Simulation summary

DFT-LDA gives sulfur on the oxygen site (S(O)) (3-fold site) in Bi12SnO20 (I23) (1 out of 20) (remark: doubtful: it includes the strain energy of another functional's geometry) a substitutional energy of 2.12 eV.